Computed values

HSE06+D3(BJ) gives the O interstitial near the amorphous HfO₂/monolayer WSe₂ interface (within amorphous HfO₂, 6.8 Å off interface 2, attached to 3 Hf in charge state q = 0, to 3 Hf in charge state q = -2) (remark: one site in one model; shallow levels aren't counted; its depth differs with its charge) a stable charge state q for all Fermi levels in the gap of the WSe₂ monolayer of -2 e.
HSE06+D3(BJ) predicts that Cl on an O dangling-bond site (one Al backbond) near the interface of a-Al₂O₃ on a WSe₂ monolayer (a-Al₂O₃ side of interface 2, d = 1.2 Å) (remark: one site in one model; shallow levels aren't counted; includes a wider rearrangement of the stack) has a stable charge state q for all Fermi levels in the gap of the WSe₂ monolayer of 0.00 e.